First-principles data

## ZrNH (space group F-43m), (110)-oriented surface, d_slab = 8.8 Å
DFT (PBEsol) results
electron affinity: 3.0 eV

## BaCu₂In (space group P6₃/mmc)
MACE-MPA-0 (machine-learned potential) results
shear modulus (Hill average): 18.21 GPa
Young's modulus (Hill average): 47.08 GPa
elastic constant C11: 84.87 GPa
elastic constant C12: 47.87 GPa
elastic constant C13: 14.01 GPa
elastic constant C33: 47.80 GPa

## In₂SiS₂Se (space group P-1), two-dimensional crystal, 1-layer-thick film
rVV10 results
electron affinity: 3.0 eV

## MgIn₄Ga₄ (space group I4/mmm)
r2SCAN meta-GGA results
remark: doubtful
density of states within about 0.2 eV of the Fermi level: 0.362 states/eV per atom

## SrZnGa₂Sn (space group Imm2)
rMS-RPBEl results
remark: doubtful: it includes the strain energy of another functional's geometry
formation energy: -0.4 eV per atom

## Cs₃AgF₄ (space group Immm), (100)-oriented surface, d_slab = 8.1 Å
HSE06 hybrid DFT results
electron affinity: 0.9 eV

## Bi₂Sb₂STe₅ (space group Cm)
PBE0@PBE results
calculated smallest direct gap: 0.947 eV

## AuSnSb (space group P213)
HSE06 hybrid DFT results
remark: doubtful: it includes the strain energy of another functional's geometry
formation energy: -0.1 eV per atom

## Cs₂Tl₃Br₅ (space group C2/m)
HSE06 hybrid DFT results
calculated band gap: 3.8 eV

## Ba₂Sr₃Ca₄ (space group C2/m), (001)-oriented surface, d_slab = 8.6 Å
vdW-DF3-opt1 results
density of states within about 0.2 eV of the Fermi level: 1.474 states/eV per atom

## Ba₂CN₂Br₂ (space group C2/m), neutral native Br interstitial (Brᵢ), 28-atom simulation cell
r2SCAN meta-GGA results
net spin moment of the cell: 1 μB
largest spin moment on one atom: 0.096 μB

## Ni₄CuSe₈ (space group F-43m), (001)-oriented surface, d_slab = 14.8 Å
r2SCAN+rVV10 results
work function: 5.4 eV

## CoGe (space group R-3m)
DFT-LDA results
net magnetic moment: 0.3 μB per atom

## Zr₂NiCu (space group P2₁/m), (001)-oriented surface, d_slab = 17.8 Å
r2SCAN+rVV10+SOC results
remark: doubtful: it includes the strain energy of another functional's geometry
surface energy: 2.3 J/m²

## ZrS2Br2, sheet
r2SCAN meta-GGA results
ionization potential: 6.4 eV

## Ga6N5As (space group Cm)
HSE03 results
density of states within about 0.4 eV of the Fermi level: 0.028 states/eV per atom

## SrCa₂Mg₂Ga₂ (space group R-3m), (11-20)-oriented surface, d_slab = 7.3 Å
BEEF-vdW results
remark: doubtful: it includes the strain energy of another functional's geometry
surface energy: 0.7 J/m²

## V₆PtIn (space group Pm-3), Au substitutional on Pt (Au_Pt), 1 in every 4 substituted
PET-OMAD-S (machine-learned potential) results
substitution energy: 1.4 eV

## SrIrPdGa₂ (space group P4/nmm)
DFT (PBEsol) results
lowest optical phonon at the zone centre (negative if imaginary): 53.59 cm⁻¹

## CaAgSb (space group Pnma), (010)-oriented surface, d_slab = 9.1 Å
HSE06 hybrid DFT results
remark: doubtful: it includes the strain energy of another functional's geometry
surface energy: 0.7 J/m²

## LiScPdGe (space group F-43m), (110)-oriented surface, d_slab = 6.6 Å
TPSS results
remark: doubtful: it includes the strain energy of another functional's geometry
surface energy: 1.2 J/m²

## TiTaCu₂Ge₄ (space group P4mm), neutral Ta-on-Cu antisite defect (Ta_Cu), 32-atom host supercell, chemical potentials taken from the elemental phases
DFT-LDA results
remark: doubtful: it includes the strain energy of another functional's geometry
formation energy: 1.2 eV

## InGaPSb (space group P3m1), Sn substituting for In, 25% Sn
r2SCAN+D3(BJ) results
density of states within about 0.4 eV of the Fermi level: 0.249 states/eV per atom

## CaMgCu (space group Pbcm)
r2SCAN meta-GGA results
calculated band gap: 0.0 eV